Calculated properties

According to LAK on r²SCAN geometries, an O atom (bonded to 1 Ga and 2 Zn at 1.80 to 1.91 Å) in amorphous GaZnO_x (Ga/Zn = 1/5) (quenched, defect-free, sample ID 3) (remark: such values missed their lab check; a learned potential made the glass; the sign means little, as η is near 1) has a quadrupole coupling C_Q of ¹⁷O of -4.16 MHz. According to DLPNO-CCSD(T)/CBS//B3LYP-D4 plus ωB97M-V/SMD solvation, HF + GeF3(NH2) → NH3 + GeF4 (in water) (in pure water, 1 M undissociated molecules, continuum solvation only) (remark: checked against only a few measurements; the continuum hydrates HF too weakly) has a Gibbs energy of reaction at 25 °C of 5.2 kJ/mol. According to RPBE + defect scattering theory, Vac_Al–O_i in AuAl [#11] (aluminum vacancy on the 2e site, nearest neighbour Au at 2.61 Å, β = 92°) (remark: not checked against measurements; only metastable, as the same atoms are lower as a pair) has a residual resistivity in the dilute limit (averaged over directions) of 27.6 μΩ cm per at.%. At the r2SCAN level, a Zn atom (neighbours O at 1.87, 1.95, 2.17 and 2.27 Å; nearest metal Ga at 3.14 Å; 3.82 Å from the defect) at an O vacancy (charge +2; the missing O was bonded to 3 In and 1 Ga; nearest metals In at 2.0 Å, In at 2.2 Å, Ga at 2.4 Å, In at 2.8 Å and Zn at 3.6 Å) in a-InGaZnO4 at a low density of 4.75 g/cm³ (remark: such values missed their lab check; a learned potential made the glass; includes a lasting rearrangement of the glass; the sign means little, as η is near 1) shows a quadrupole coupling C_Q of ⁶⁷Zn of 45.1 MHz and a field-gradient asymmetry η of 0.85. According to HSE06, an O vacancy with added H near the interface of Al2O3 on GaN(0001) (4.8 Å into the amorphous Al2O3 from interface 1, the Ga face, (0001), of GaN against Al2O3) (remark: one site in one model) has a net spin moment (charge state 0) of 1 μB, a length of the H atom's shortest bond, to Al (charge state 0) of 1.655 Å, an intrinsic atomic orbital (IAO) charge of the H atom (charge state 0) of -0.25 e and a largest Hirshfeld spin of one atom, on Al (charge state 0) of 0.36 μB. At the PBEsol on r²SCAN+rVV10 geometries level, the Ir(001)/PbTiO3(001)/SrRuO3(001) capacitor, listed top to bottom, with SrO-ended SrRuO3 and tetragonal P4mm PbTiO3, in short circuit (17 cation planes terminated by TiO2, cubic perovskite SrRuO3 and fcc Ir electrodes strained to the film, abrupt, single domain, P pointing away from the top electrode) (remark: the same calculation in HSE06 missed its lab check; carriers spilled into the film in r2SCAN+rVV10, so barriers and fields reflect a pinned band edge, not the interface) shows an electron barrier (interface that the polarization points away from) of 0.40 eV, an electron barrier (interface that the polarization points toward) of -0.34 eV, a hole barrier (interface that the polarization points away from) of 1.26 eV and a hole barrier (interface that the polarization points toward) of 2.00 eV. According to RPBE on rescaled rev-vdW-DF2 geometries, substitutional S at the Si site 2.1 Å below the Sc-terminated ScSi(010) surface (b > a > c) (remark: the same calculation in rev-vdW-DF2 missed its lab check on pure metals; run without spin, though it may be magnetic; reference state: run without spin, though it may be magnetic) has a segregation energy (from the like site 5.4 Å deep, negative if this site is favored) of -0.35 eV. According to DD-RSH-CAM, the C_O defect in monoclinic hafnium oxide (4e site, 3 Hf + 1 O neighbors, mean distance 2.19 Å) (remark: an unsure finite-size correction) has a transition level above valence band (+6/+4) of 3.04 eV and a transition level below conduction band (+6/+4) of 3.80 eV. At the r²SCAN ΔSCF level, Vac_O–F_O in zircon (ZrSiO4) (charge +3, atom: F with 2 Zr at 2.11 to 2.22 Å and 2 O at 2.43 to 2.54 Å, part of the defect) (remark: such values missed their lab check, which had only other elements) shows a core-level F 1s binding-energy shift (relative to F on O's site at charge +1) of -2.71 eV, an initial-state part of the F 1s shift (relative to F on O's site at charge +1) of -2.25 eV and a final-state (screening) part of the F 1s shift (relative to F on O's site at charge +1) of -0.46 eV. At the ωB97M-V//ωB97X-D3(BJ) level, the gas-phase abstraction Rh(EtCp)(chd) + F → Rh(cyclo[CH2CHCHCHCHCH])(EtCp) + HF (chd: 1,3-cyclohexadiene) (remark: this method missed its lab check on transition metals' reaction enthalpies) shows a reaction enthalpy at 298 K of -223.5 kJ/mol, a Gibbs energy of reaction at 100 °C and 1 bar of -233.5 kJ/mol, a Gibbs energy of reaction at 200 °C and 1 bar of -236.2 kJ/mol, a Gibbs energy of reaction at 300 °C and 1 bar of -238.9 kJ/mol and a Gibbs energy of reaction at 400 °C and 1 bar of -241.6 kJ/mol. At the LAK on r²SCAN geometries level, an O atom (neighbours Ga at 1.86 Å (which has 4 O), Ga at 1.89 Å (5 O), In at 2.13 Å (4 O); 3.47 Å from the defect) at interstitial H (charge -1; as H on metal; nearest metals Ga at 1.6 Å, In at 1.9 Å, Ga at 2.9 Å, Ga at 3.3 Å and In at 3.6 Å) in amorphous InGaO_x (In/Ga = 1/2) (remark: such values missed their lab check; a learned potential made the glass; usually not the lowest form at this charge) shows a quadrupole coupling C_Q of ¹⁷O of 5.93 MHz and a field-gradient asymmetry η of 0.12. According to HSE06//r²SCAN+rVV10, initially pristine α-Al2O3(1-102) with HBr adsorbed at 4.1 nm⁻² (surface unit cell of 1.22 nm²) has a shift of the vacuum level from the unmodified surface (against the potential deep in the slab) of 1.95 eV. According to r2SCAN, Ge diffusing interstitially in ditungsten nitride [#141] has a Bader charge of Ge (in the lowest state) of -0.76 e, a magnetic moment of Ge (in the lowest state) of 0 μB, a relaxation volume (in the lowest state) of 22.9 Å³, a shortest Ge-W distance (in the lowest state) of 2.35 Å and a shortest Ge-N distance (in the lowest state) of 2.78 Å. According to r2SCAN, an ordered alloy formed by replacing 1 out of every 8 Al atoms with Sn in aluminum nitride [#186] (wurtzite-derived Al7SnN8 supercell, neutral, Cm, under [0001] uniaxial tension, remaining stresses fully relaxed) (remark: the cell distorts with no load, and only one orientation of that was followed) has a transverse strain (perpendicular to the load and to [-12-10], at 1% tensile strain) of -0.2 %, a transverse strain (perpendicular to the load and to [-12-10], at 2.5% tensile strain) of -0.6 %, a transverse strain (perpendicular to the load and to [-12-10], at 5% tensile strain) of -1.1 %, a transverse strain (perpendicular to the load and to [-12-10], at 7.5% tensile strain) of -1.5 %, a transverse strain (perpendicular to the load and to [-12-10], at 10% tensile strain) of -1.7 % and a transverse strain (perpendicular to the load and to [-12-10], at 11.2% tensile strain) of -1.8 %. At the LDA level, anatase-type TiO2 with 4 substitutional Sb and 1 vacancy, all on the Ti sublattice, per 16-formula-unit cell (most stable ordering identified (P1), optimized at zero stress, undistorted anatase axes labeled so that a ≤ b, single-domain state at 0 K and fixed strain) (remark: the same calculation in r2SCAN+rVV10 missed its lab check) shows a permittivity between fields of ±1 MV/cm (along b) of 33.4, a polarization induced by 1 MV/cm (along b, in the stiffer sense) of 2.86 μC/cm², an energy density stored at 1 MV/cm (along b, in the stiffer sense) of 1.43 J/cm³, a polarization induced by 1 MV/cm (along b, in the softer sense) of 2.88 μC/cm² and an energy density stored at 1 MV/cm (along b, in the softer sense) of 1.43 J/cm³. According to RPBE//r²SCAN+rVV10, the reaction NH2(surface) + HCl(g) → Cl(surface) + NH3(g) on GaN(0001) with a mixed termination of 75% Ga–NH2 and 25% Ga–NH3, after Cl replaces 1.0 × 10¹⁴ NH2 per cm² (surface unit cell of 1.05 nm²) (remark: not checked against measurements; the polar slab has an unscreened field) has a mean reaction energy (from zero up to this coverage) of -1.26 eV. At the HSE06 level, Ti_Hf–Al_Hf in ordered Hf0.5Zr0.5O2 [#7] (polar orthorhombic phase, Hf and Zr in alternate (001) planes, charge 0, spin 1/2, about C1 symmetry, nucleus: Al with 6 O at 1.87 to 2.02 Å, part of the defect, 1.87 Å from the atom with the most spin) (remark: a lower, rearranged state exists) shows a quadrupole coupling eQVzz/h of ²⁷Al of -5.17 MHz, a field-gradient asymmetry η of 0.64, a net spin on the atom (in its Voronoi cell) of -0.010 electrons, a net s spin on the atom (in its PAW sphere) of -0.004 electrons, a net p spin on the atom (in its PAW sphere) of -0.005 electrons and a net d spin on the atom (in its PAW sphere) of -0.001 electrons. At the harmonic transition-state theory on rev-vdW-DF2 level, CH3NC(CH3)O(ads) → CH3C(O)NCH2(ads) + H(ads) on the Co(0001) surface (remark: this method missed its lab check on barriers) shows a log10 of the forward rate constant in s⁻¹ (200 °C) of 7.1, a log10 of the forward rate constant in s⁻¹ (300 °C) of 8.1, a log10 of the forward rate constant in s⁻¹ (400 °C) of 8.8 and a log10 of the backward rate constant in s⁻¹ (300 °C, per site at unit coverages) of 7.4. According to PBE0-D3(BJ)//ωB97X-D3(BJ), the vapor-phase conversion of Ti(CH3)Cl3 and AlCl3 into TiCl4 and Al(CH3)Cl2 by exchange of ligands (remark: not checked against measurements) has an activation enthalpy at 298 K (from separated reactants, singlet path) of -6.5 kJ/mol. According to ωB97M-V/SMD//B3LYP-D4, Ge–O bond cleavage by F⁻ in the germanium silicate cluster model GeF3-OSi(OH)3 in aqueous solution (extra explicit waters: 3, etchant: 1 M, mechanism: associative) (remark: this method missed its lab check; no saddle was found, so a constrained structure stands in for it; in ωB97M-V/SMD it lies below a neighboring minimum, so is no barrier from that side) has a Gibbs energy of the first transition state relative to the separated reactants (Ge-F forms, 25 °C) of 8.9 kJ/mol. At the ωB97M-V/SMD//B3LYP-D4 with no outer waters level, [Ti(H2PO4)(H2O)5]²⁺(aq) (octahedral, doublet, ligand bound by 1 phosphoryl O, protonated at phosphoryl O ×2; ligand, in any protonation state: phosphate) shows an intrinsic atomic orbital charge on Ti of 1.48 e, an intrinsic atomic orbital charge on the H2PO4 ligand of -0.53 e, a mean intrinsic atomic orbital charge per water ligand of 0.21 e, an intrinsic atomic orbital charge on the most positive H of 0.452 e and a spin population on Ti of 0.99. According to r²SCAN-D4//ωB97X-D3(BJ), the gas-phase dissociative ionization e⁻ + TeH(NEt2) → TeH + NEt2⁺ (rearranged) + 2 e⁻ (remark: not checked against measurements) has a thermochemical threshold energy at 0 K of 6.66 eV. At the HSE06 on r²SCAN geometries level, an In atom (bonded to 5 O; 2.74 Å from the defect) at interstitial H (charge +1; as a hydroxyl; nearest metals Zn at 2.2 Å, Zn at 2.4 Å, Zn at 2.4 Å, Zn at 2.7 Å and In at 2.7 Å) in amorphous InZnO_x (In/Zn = 1/5) (remark: such values missed their lab check, which had only other elements; a learned potential made the glass; includes a lasting rearrangement of the glass) shows a quadrupole coupling C_Q of ¹¹⁵In of -237 MHz. According to ωB97X-D3(BJ), the transition state of the gas-phase ligand exchange IrF6 + Ga(CH3)3 → Ir(CH3)F5 + Ga(CH3)2F (quartet path, step 2 of 2) has a magnitude of the imaginary frequency of 210 cm-1, a F-Ga distance (additional bond between the two reactants) of 2.04 Å, a F-Ga Mayer bond order (additional bond between the two reactants) of 0.32, a total Hirshfeld charge on the first reactant's atoms of -0.37 e and a net spin population on the first reactant's atoms of 2.32. At the HSE06 level, chlorine substituting for oxygen in amorphous indium gallium zinc oxide (In:Ga:Zn = 10:1:1) (remark: a learned potential made the glass; not checked against measurements; a lower hop is often missed; one hop doesn't show how mobile it is) shows a standard deviation over sites of the lowest single-hop barrier (charge +1, Cl moves to another place) of 0.78 eV. At the LAK on r²SCAN geometries level, an O atom (bonded to 3 Ga; 2.20 Å from the defect) at interstitial H (charge +1; as a hydroxyl; nearest metals Ga at 2.3 Å, Ga at 2.8 Å, Ga at 2.9 Å, Zn at 2.9 Å and Ga at 3.1 Å) in amorphous GaZnO_x (Ga/Zn = 5/1) (remark: such values missed their lab check; a learned potential made the glass) shows a quadrupole coupling C_Q of ¹⁷O of -2.10 MHz. According to r2SCAN, the nickel-containing Σ = 13 (510)[001] symmetrical tilt boundary in body-centred cubic Mo (interstitial occupancy, solute areal density of 3.95×10¹⁴ cm⁻²) has a shortest Ni-Mo distance of 2.48 Å, a Bader charge of the Ni solute of -0.78 e and an expansion normal to the boundary, relative to the clean one of 0.29 Å. According to HSE06, N on O's site next to a vacancy of Zn in wurtzite ZnO [P63mc] (net spin 0 μB at charge +3 and 1 μB at charge +2, in a metastable form at charge +2) (remark: it has rearranged away from the named sites; the same atoms are lower as another defect; one charge is never the lowest (negative U); from an extrapolated curve; such values missed their lab check) has a relaxation energy (charge +2, from the geometry of charge +3) of 1.44 eV and a Huang Rhys factor (charge +2, from the geometry of charge +3) of 44. At the ωB97X-D3(BJ) level, gaseous RuH(iPr-amd)(CO)2⁻ (doublet, anion of: dicarbonyl(N,N'-diisopropylacetamidinato)hydridoruthenium) shows a zero-point energy of 7.298 eV. At the PBEsol ΔSCF on r²SCAN geometries level, Li_i–Li_Ga in beta-gallium oxide [#12] (charge -1, on the Ga site with 6 O at 1.94 to 2.08 Å, atom: Li with 4 O at 1.80 to 1.99 Å, 1 Li at 2.16 Å and 1 Ga at 2.33 Å, part of the defect) (remark: such values missed their lab check, which had only other elements) shows a core-level Li 1s binding-energy shift (relative to Li on Ga's site at charge -2) of 0.55 eV. According to r²SCAN-D4//rev-vdW-DF2, solid C6H18Cl2NSbSi2 (SMILES C[Si](C)(C)[N]([Sb]([Cl])[Cl])[Si](C)(C)C) (molecular crystal, space group P32, 9 formula units per primitive cell) (remark: the same calculation in rev-vdW-DF2 missed its lab check on differences between like compounds) has a static sublimation energy (no vibrations) of 93.9 kJ/mol, a sublimation enthalpy at 298 K (estimated as the static energy minus 2RT) of 88.9 kJ/mol and a D4 dispersion part of the static sublimation energy of 59.1 kJ/mol. At the LAK on r²SCAN geometries level, an In atom (with a share of the trapped electrons; neighbours O at 2.11, 2.14, 2.19 and 2.27 Å; nearest metal In at 2.87 Å; 4.05 Å from the defect) at interstitial H (charge -1; as a hydroxyl; nearest metals Zn at 2.5 Å, Zn at 2.6 Å, In at 2.7 Å, In at 2.7 Å and In at 2.8 Å) in amorphous In-Zn oxide (In:Zn = 5:1) (remark: such values missed their lab check, which had only other elements; a learned potential made the glass; it may ionize in a larger cell; metals trap two of the electrons, and in HSE06 such forms are almost never as stable as charge +1) shows a quadrupole coupling C_Q of ¹¹⁵In of 203 MHz and a field-gradient asymmetry η of 0.44.